Calculated properties

## P diffusion in bulk fcc Cu
RPBE results
remark: the same calculation in r2SCAN missed its lab check
Q = E_f + Em (E_f = 0 if no defect must form): 1.29 eV